DFT results

GeTh [Fm-3m, #225] / DFT-HSE06 / calculated band gap 0.00 eV
(11-23) Fe8Si surface [R-3, #148] / DFT-r2SCAN / surface energy 2.57 J/m2
Ir3PaPtSb3Sc3Te [R3m, #160] / DFT-r2SCAN / volume 22.0 Å³/atom
AlBaNiSi2 [Imm2, #44] / DFT-r2SCAN / density 4.84 g/cm³ / energy above competing phases 195 meV/atom / cohesive energy 4.28 eV/atom / states at Fermi level 0.37 per eV per atom
CrVO4-type GaO4P / DFT-r2SCAN / net moment 0.00 μB/atom
Au3O6Y [C2/m, #12] / DFT-r2SCAN / energy of formation -1.06 eV/atom
Ge5OSe4 [P6_3/mmc, #194] / r²SCAN+rVV10 / energy of formation -0.21 eV/atom
Co2NbMoS6 [P1] / r²SCAN+rVV10 / density 5.08 g/cm³ / energy above competing phases 183 meV/atom / cohesive energy 4.84 eV/atom / states at Fermi level 0.09 per eV per atom